CaCu5-type YNi5: calculated and measured properties

Density: calculated: r2SCAN+rVV10 8.08 g/cm³; DFT (r2SCAN) 7.99 g/cm³; DFT-PBE 7.75 g/cm³; DFT-PBEsol 8.127 g/cm³ | measured: 7.76 g/cm³ (CaCu5 type, X-ray density from lattice constants)